trigonal ordered Ga0.75Al0.25Te0.25Se0.75 (P3m1), under an applied pressure of 4 GPa by r2SCAN+D3(BJ) -> volume 23.6 Å³/atom
cubic Rb2MnFeC6N6 (Fm-3m), under uniaxial strain of +1% in the [111] direction, other dimensions fixed by r2SCAN-L -> density of states within about 0.4 eV of the Fermi level 0.257 states/eV per atom, spin polarisation near the Fermi level -99.12 %, largest spin moment on one atom 0.939 μB
tetragonal BaCoGa6 (P4/mmm) by SevenNet-0 (machine-learned potential) -> volume 19.7 Å³/atom
monoclinic Ge2BiO3 (C2/m) by r2SCAN+rVV10 -> mean distance from the Ge site to its first shell of neighbours 1.851 Å